Simulation summary

| Formula | Case | Method | Remark | Result |
|---|---|---|---|---|
| amorphous HfO2 with 6.7 OH per nm² | reaction [C6H6N]* + HfCp(OMe)3 → OMe* + [C6H6N]Hf(C5H5)(OMe)2 (HfCp(OMe)3 = (cyclopentadienyl)trimethoxohafnium) at a full inhibitor layer of aniline (bound by aniline + OH* → C6H6N* + H2O; 4.2 per nm²), less one molecule per cell,, 1.19 nm² cell, gas at 10 Pa | transition-state theory on optB88-vdW//r2SCAN+rVV10 | not checked against measurements; from a constrained structure, not a true saddle; in the adsorbed product the ligand only bridges to the surface; one patch of a glass that a learned potential made; the products lie above the transition state; with estimated vibrations | log10 of the net turnover frequency in s⁻¹ at 150 °C, neglecting competing reactions -7.2; log10 of the net turnover frequency in s⁻¹ at 250 °C, neglecting competing reactions -7.7; log10 of the net turnover frequency in s⁻¹ at 350 °C, neglecting competing reactions -8.0 |
| clean TiN (100) facet | reaction NiCp2 → Ni(C5H5)* + C5H5* (NiCp2 = bis(cyclopentadienyl)nickel) at a full inhibitor layer of aniline (bound by aniline → C6H6N* + ½ H2; 4.5 per nm²), less one molecule per cell,, supercell area 1.78 nm², p_gas = 10 Pa | transition-state theory on r2SCAN+rVV10 | not checked against measurements; from a constrained structure, not a true saddle; with estimated vibrations | log10 of the attempt frequency for reaction from the adsorbed state in s⁻¹ at 250 °C 12.9; decadic logarithm of the rate coefficient in s⁻¹ for reaction out of the adsorbed state at 250 °C -22.9 |
| a-SiO2 slab with 4.1 surface OH per nm² | bis(1-dimethylamino-2-propoxo)nickel adsorbed, surface cell area 1.45 nm² | optB88-vdW//r2SCAN+rVV10 | not checked against measurements; one patch of a glass that a learned potential made; the slab has a lower form | molecular E_ads, negative for exothermic adsorption -2.22 eV |